Formula; Symmetry; System; Functional; Remark; Result
InGa₂AlS₆; C2/c, no. 15; -; DFT-PBEsol; -; bulk modulus 73 GPa
TiSbSe4; -; neutral Sb vacancy in a sheet, 36-atom cell; DFT-HSE06; -; DOS near EF (about ±0.4 eV) 0.150 states/eV per atom
Sr2Cu4GeAs3; P-4m2; neutral Cu vacancy (site 3 of 3), 30-atom cell, from the pure elements; PET-OMat-S (machine-learned potential); -; formation energy E_f 0.47 eV
Ga₂Al₆As₅Sb₃; Cm, no. 8; neutral Sb monovacancy (site 1 of 3), 48-atom host supercell, chemical potentials taken from the elemental phases; TM; doubtful: it includes the strain energy of another functional's geometry; formation energy E_f 2.94 eV
SnSSe; P6₃mc, no. 186; sheet, 3-layer-thick film; LAK; doubtful; valence band maximum below the vacuum level 6.82 eV
SnGe₄Si; I4̄m2, no. 119; (100) facet, 6.1 Å film with H-terminated surfaces; DFT-PBEsol; -; electron affinity 3.49 eV
Zr₂TiN; Immm, no. 71; -; DFT-PBEsol; -; bulk modulus 149 GPa
In2HfCl2Br4; C2/m; (110) surface, 11.7 Å film; DFT-r2SCAN; -; surface energy γ 0.04 J m⁻²
SrLaAsS; R3m; (11-20) surface, 6.5 Å film; DFT-PBEsol; -; surface energy γ 1.06 J m⁻²
Sr₂PdPt₃Sb₄; P4̄m2, no. 115; neutral Pd on the Sb site (site 3 of 3), 30-atom host supercell, chemical potentials taken from the elemental phases; DFT-r2SCAN; -; formation energy E_f 1.74 eV
LiBaInCl₆; P312, no. 149; (112̄0) facet, 6.6 Å thick; PET-MAD-S 1.6 (machine-learned potential); -; surface energy γ 0.17 J m⁻²
Mg₂NiCu; Fm3̄m, no. 225; -; DFT-r2SCAN; -; calculated energy gap 0.00 eV
Co₂Pt₂NiAl; -; (110) film, ~8 Å thick; DFT-HSE06; doubtful; WF 4.73 eV
Hf₅TiN₅; C2/m, no. 12; -; DFT-PBEsol; -; lowest ω_opt(Γ) (< 0 if imaginary) 121.5 cm-1
In₅Ga₃Te₂Se₆; P1, no. 1; Sn replacing In (site 1 of 5), on 1 of 10 sublattice sites; r²SCAN+rVV10; doubtful: it includes the strain energy of another functional's geometry; substitution energy 1.39 eV
NiTi2O5; Cmcm; -; EV93; -; calculated energy gap 0.80 eV